Calculated properties

The chromium interstitial in zinc-blende Ge₀.₅Si₀.₅ (ordered approximant, q = +1 defect with 5 unpaired e⁻) was studied in DFT-PBEsol, where its on-site IFC of Cr (isotropic) equals 4.6 eV/Å².